Simulation summary

Within r2SCAN+rVV10, the (001) surface of Nb2Mo [I4/mmm] (14.6 Å film) is found to have a density of states within about 0.2 eV of the Fermi level of 0.909 states/eV per atom.
The (10-11) surface of U2PN2 [P-3m1] (8.7 Å film) was studied in GGA-PBEsol (remark: doubtful: the average over energy may be far from the value at the Fermi level itself, and can even change the other way), where its density of states within about 0.2 eV of the Fermi level equals 1.662 states/eV per atom.
A (101)-oriented surface of Ag1 Sr4 [I4/m] (11.2 Å thick film) was studied in GGA-PBEsol, where its density of states within about 0.2 eV of the Fermi level equals 1.254 states/eV per atom.
A (110)-oriented surface of C1 N2 Nb1 Ti2 [I4/mmm] (8.6 Å thick film) was studied in r2SCAN+D3(BJ)-ATM, where its density of states within about 0.2 eV of the Fermi level equals 0.426 states/eV per atom.
A (110)-oriented surface of Al2 Rh1 Ta1 [P4/mmm] (8.3 Å thick film) was studied in HSE, where its density of states within about 0.2 eV of the Fermi level equals 0.435 states/eV per atom.
Cu7 Ni2 [P-31m] was studied in r2SCAN+SOC, where its density of states within about 0.2 eV of the Fermi level equals 0.499 states/eV per atom.
A (101)-oriented surface of Au1 Ba1 Mg1 [P4/nmm] (4.0 Å thick film) was studied in GGA-PBEsol (remark: doubtful), where its density of states within about 0.2 eV of the Fermi level equals 0.701 states/eV per atom.
Within GGA-PBEsol, the (110) surface of Rh2Sn [Pnma] (8.4 Å film) is found to have a density of states within about 0.2 eV of the Fermi level of 0.975 states/eV per atom.
Within GGA-PBEsol, a (110)-oriented surface of Nb4 Ta3 [I4/mmm] (7.0 Å thick film) is found to have a density of states within about 0.2 eV of the Fermi level of 1.269 states/eV per atom.
Within HSE12s, a (110)-oriented surface of Ga4 Rh5 Ti1 [P4/mmm] (8.3 Å thick film) is found to have a density of states within about 0.2 eV of the Fermi level of 0.339 states/eV per atom.
A (100)-oriented surface of Au2 Rh1 Y1 [I4/mmm] (4.0 Å thick film) was studied in mTASK (remark: doubtful), where its density of states within about 0.2 eV of the Fermi level equals 0.423 states/eV per atom.
Within HSE, Mn1 Rh3 Sc2 [Cmmm] is found to have a density of states within about 0.2 eV of the Fermi level of 0.245 states/eV per atom, a spin polarisation near the Fermi level of -2.52 % and a largest spin moment on one atom of 4.283 μB.